{"formula": "Ca2BiNbO6", "sg": "C2/m", "xc": "DFT-r2SCAN", "average Ca-site bond length (5 nearest neighbors) [Å]": 2.389}